Computed values

Within RPBE//r²SCAN+rVV10, the etch step *MoOF2 + *F → MoOF3(g) (the Mo is an adatom, and takes F from the terrace) on F-covered Mo(110) (3.6 F atoms per nm² on the terrace) (1.12 nm² supercell) (remark: not checked against measurements) is found to have a reaction energy to the adsorbed product in its lowest form found of 0.10 eV.
Within RPBE//r²SCAN+rVV10, the reaction Ru(tmm)(CO)3 → C7H5O3Ru* + H* (by C-H scission, on the surface's metal atoms; Ru(tmm)(CO)3 = tricarbonyl(trimethylenemethane)ruthenium) on Ru(0001), with a quarter layer of O in hcp hollows (2×2) (1.01 nm² cell) (remark: not checked against measurements) is found to have a reaction energy from the separated reactants to the adsorbed products, with the surface annealed of 0.69 eV.